GGA-PBEsol run on In₃GaBNP₄ in Cm finished: density ρ = 4.949 g cm⁻³, average nearest-neighbor distance = 2.146 Å, lattice parameter a = 12.10 Å, lattice constant b = 3.755 Å, c = 9.420 Å, angle between the a and c axes of the conventional cell = 118.1 °